With r²SCAN, we obtain for orthorhombic HfSc in Pmmn a ħω_p (intraband, unscreened) of 3.20 eV, a lowest bare plasma energy over all polarisations of 2.92 eV, a lowest plasmon energy ħω_pl of 8.37 eV, a solar absorptivity of the opaque material of 45 %, a fraction of daylight transmitted by a 10-nm-thick film of 21 % and an energy width ΔE of the hyperbolic window of 0.00 eV.

Calculations on tetragonal In₂Ni₉Ti in P4/mmm with r²SCAN yield an energy width ΔE of the hyperbolic window of 0.00 eV and a mean imaginary dielectric constant ε₂ due to interband transitions at wavelengths of 800 to 2500 nm of 61.

With r²SCAN, we obtain for orthorhombic GaAuCa in Pnma an interband contribution to ε_2 at 3 eV of 8.7 and an interband contribution to ε_2 at 5 eV of 6.0.

With r²SCAN, we obtain for C14 Fe₂W a reflectance (λ = 450 nm) of 57 %, a reflectance (λ = 550 nm) of 60 %, a reflectance (λ = 633 nm) of 59 % and a reflectance (λ = 650 nm) of 59 %.